Simulation summary

At the DFT (PBEsol) level, RbLi2TeF in P4/mmm shows a hole mass (harmonic mean over directions) of 0.478 m_e, an elastic constant C11 of 38.74 GPa, an elastic constant C12 of 41.33 GPa, an elastic constant C13 of 4.63 GPa and an elastic constant C33 of 82.79 GPa.

According to DFT (PBEsol), Rb2CdZrO4 in I-4 has a hole mass (harmonic mean over directions) of 3.012 m_e, a shear modulus (Hill average) of 11.59 GPa, a Young's modulus (Hill average) of 31.68 GPa, an elastic constant C11 of 88.44 GPa and an elastic constant C12 of 34.43 GPa.

At the r2SCAN meta-GGA level, Cs₃KAuCl₃ in P4/mmm, no. 123 shows a hole mass (harmonic mean over directions) of 0.707 m_e, a highest zone-centre vibration of the computed cell of 116.6 cm⁻¹ and an energy of mixing from K4AuCl3 and Cs4AuCl3 in the Pm-3m structure of 23.36 meV/atom.

At the DFT (PBEsol) level, SrCaSn₂Te₄ in P2/m, no. 10 shows a hole mass (harmonic mean over directions) of 0.259 m_e.

According to MVS, CdZn₄S₃Te₂ in R3m, no. 160 has a hole mass (harmonic mean over directions) of 0.391 m_e.

At the vdW-DF3-opt1 level, In₃Ga₃S₃TeSe₂ in P31m, no. 157 shows a hole mass (harmonic mean over directions) of 0.273 m_e and an energy of mixing from InGaSSe and InGaSTe in the P3m1 structure of -0.441 meV/atom.

At the DFT (PBEsol) level, HgZn₃TeS₃ in Cm, no. 8 (remark: doubtful: the gap is so narrow that the bands may be inverted) shows a hole mass (harmonic mean over directions) of 0.195 m_e.

At the r²SCAN+SOC level, In₂Ga₂AlAs₅ in R3m, no. 160 (remark: doubtful: the gap is so narrow that the bands may be inverted) shows a hole mass (harmonic mean over directions) of 0.071 m_e.

At the vdW-DF2 level, Rb₂LaBiTe₄ in P2/m, no. 10 shows a hole mass (harmonic mean over directions) of 0.590 m_e.

At the DFT (PBEsol) level, Mg2Cd4ZnTe7 in R3m shows a hole mass (harmonic mean over directions) of 0.244 m_e, a shear modulus (Hill average) of 14.01 GPa, a Young's modulus (Hill average) of 37.67 GPa, an elastic constant C11 of 62.59 GPa and an elastic constant C12 of 30.73 GPa.

According to AM05, Sc₂HfO₅ in C2/c, no. 15 (remark: doubtful) has a hole mass (harmonic mean over directions) of 2.128 m_e.

According to r2SCAN meta-GGA, Na₄GaI₅ in C2/m, no. 12 has a hole mass (harmonic mean over directions) of 1.095 m_e.